We ran r²SCAN+rVV10//rev-vdW-DF2 on the reaction CCH2CHCC* + O* → CCHCHCC* + OH* on Ir(100) (remark: the same calculation in rev-vdW-DF2 missed its lab check) and found that its activation barrier from the separately adsorbed reactants is 1.38 eV.

When gaseous PtO(CH3)2(CO) is calculated with r²SCAN-D4//ωB97X-D3(BJ), the energy of the triplet relative to the singlet is 69.7 kJ/mol.

We ran r²SCAN+rVV10 on the reaction TiCl4 → TiCl3* + Cl* (dissociative adsorption) on GaAs(110) surface, no adsorbates or surface termination groups (periodic surface cell, 1.35 nm²) and found that its Bader charge of the reacting Ga atom at the transition state is 0.93 e, its Bader charge of the reacting As atom at the transition state is -0.86 e, its Bader charge of the reacting Ti atom at the transition state is 1.91 e and its Bader charge of the reacting Cl atom at the transition state is -0.63 e.

When the reactant complex of the gas-phase ligand exchange Mo(CH3)2F4 + Al(CH3)3 → Mo(CH3)3F3 + Al(CH3)2F (singlet) is calculated with r²SCAN-D4//ωB97X-D3(BJ) (remark: not checked against measurements), the enthalpy at 298 K relative to the separated reactants is -58.1 kJ/mol.